Calculated properties

a-InGaZnO4 (cooled at 270 K/ps) with interstitial H, number of atoms: 168, sample index: 8
functional: DD-PBE0 + transition-state theory with r2SCAN prefactors
remark: a learned potential made the glass; the activation energy is too high, to judge by measurements
lg(D / cm² s⁻¹) at 100 °C, Fermi level at EC, with trapping at charge -1: -17.9
lg(D / cm² s⁻¹) at 200 °C, Fermi level at EC, with trapping at charge -1: -14.4